Calculated properties

Formula & System & Functional & Remark & Highest phonon wavenumber at q = 0 (without LO–TO splitting) [cm⁻¹] \\
\hline
downeyite (SeO$_{2}$) & strained +1.5% in shear between [110] and [001] & HSE06+D3(BJ) & without LO-TO splitting & 972 \\